Calculated properties

P63mc GaN containing 1.2×10²¹ cm⁻³ of Mn_Ga substitutional defects (2.78% of Ga sites), neutral dopant in a 3m configuration, repeated periodically, cell clamped at the dopant-free r2SCAN lattice, SO coupling ignored by DFT (r2SCAN) (remark: not checked against measurements; one dopant per cell can't show mixed charge states) -> number of free carriers per dopant in the host's bands 0.00
diamond-structure Ge (Fd-3m) in which Ti replaces 0.781% of the atoms (N_Ti = 3.4×10²⁰ cm⁻³), periodic charge-neutral doping, pristine r2SCAN lattice constants, SOC not included, using the L-valley conduction band edge by HSE06 on r2SCAN geometries (remark: not checked against measurements) -> number of free carriers per dopant in the host's bands 0.00
Zn2SnO4 (P4122) with Zr on 6.25% of the Sn sites (7.7×10²⁰ cm⁻³), periodic array of neutral dopants, at the undoped r2SCAN lattice, no spin-orbit coupling by DFT (r2SCAN) (remark: not checked against measurements) -> number of free carriers per dopant in the host's bands 0.00
GaN (P63mc) with Y on 1.39% of the Ga sites (6.1×10²⁰ cm⁻³), periodic array of neutral dopants, at the undoped r2SCAN lattice, no spin-orbit coupling by DFT (r2SCAN) (remark: not checked against measurements) -> number of free carriers per dopant in the host's bands 0.00
In₂O₃ (Ia-3) doped with selenium to 9.5×10²⁰ cm⁻³ (2.08% of the oxygen sites), neutral dopants in a periodic supercell, undoped r2SCAN lattice parameters, without SOC by LAK on r2SCAN geometries (remark: not checked against measurements) -> number of free carriers per dopant in the host's bands 0.00
bulk AlP (F-43m) in which 3.12% of the aluminum sites are occupied by carbon (impurity density 7.6×10²⁰ cm⁻³), neutral dopants in a periodic supercell, undoped r2SCAN lattice parameters, without SOC by TASK on r2SCAN geometries (remark: not checked against measurements; one dopant per cell can't show mixed charge states) -> number of free carriers per dopant in the host's bands 0.00
Zn₂SnO₄ (P₄₁₂₂), with 12.5% of Sn replaced by Ti (1.5 × 10^21 cm^-3), neutral dopants in a periodic supercell, undoped r2SCAN lattice parameters, without SOC by TASK on r2SCAN geometries (remark: not checked against measurements) -> number of free carriers per dopant in the host's bands 0.00
2H-phase MoSe₂ (P63/mmc) with 2.08% Si-for-Se substitution (dopant concentration 6.7×10²⁰ cm⁻³), bulk layered host at its undoped r2SCAN+rVV10 lattice constants, regularly spaced neutral dopants, without spin-orbit effects by r2SCAN on r2SCAN+rVV10 geometries (remark: not checked against measurements; one dopant per cell can't show mixed charge states) -> number of free carriers per dopant in the host's bands 0.00
InGaZnO4 (R3m) with Y on 6.25% of the In sites (7.7×10²⁰ cm⁻³), crystal with Ga and Zn in separate layers, periodic array of neutral dopants, at the undoped r2SCAN lattice, no spin-orbit coupling by TASK on r2SCAN geometries (remark: not checked against measurements) -> number of free carriers per dopant in the host's bands 0.00
bulk InP (F-43m) in which 3.12% of the indium sites are occupied by zirconium (impurity density 6.1×10²⁰ cm⁻³), neutral dopant superlattice, lattice fixed at the undoped r2SCAN+rVV10 value, -42m site, without SOC by TASK on r2SCAN geometries (remark: not checked against measurements; another form is close in energy, and other methods may prefer it; one dopant per cell can't show mixed charge states) -> number of free carriers per dopant in the host's bands 0.00
cubic SrTiO₃ (Pm-3m) with Hf at 6.25% of the Ti positions and a dopant density of 1.0 × 10²¹ /cm³, neutral dopants in a periodic supercell, undoped r2SCAN lattice parameters, without SOC by LAK on r2SCAN geometries (remark: not checked against measurements; forms that distort the whole host were lower) -> number of free carriers per dopant in the host's bands 0.00
MgZnO2 (Pmc21) with W on 12.5% of the Zn sites (2.6×10²¹ cm⁻³), ordered alloy, periodic array of neutral dopants, at the undoped r2SCAN lattice, site symmetry m, no spin-orbit coupling by HSE06 on r2SCAN geometries (remark: not checked against measurements; the host is distorted throughout the cell; another form is close in energy, and other methods may prefer it; one dopant per cell can't show mixed charge states) -> number of free carriers per dopant in the host's bands 0.00
bulk AlP (F-43m) in which 1.56% of the aluminum sites are occupied by carbon (impurity density 3.8×10²⁰ cm⁻³), neutral dopants in a periodic supercell, undoped r2SCAN lattice parameters, without SOC by TASK on r2SCAN geometries (remark: not checked against measurements; one dopant per cell can't show mixed charge states) -> number of free carriers per dopant in the host's bands 0.00
2H-phase WS₂ (P63/mmc) with 4.17% Mo-for-W substitution (dopant concentration 7.7×10²⁰ cm⁻³), bulk layered host at its undoped r2SCAN+rVV10 lattice constants, regularly spaced neutral dopants, without spin-orbit effects by HSE06 on r2SCAN+rVV10 geometries (remark: not checked against measurements) -> number of free carriers per dopant in the host's bands 0.00, calculated band gap of the undoped host 1.576 eV, calculated gap between the doped cell's filled and empty bands (at the sampled k-points) 1.546 eV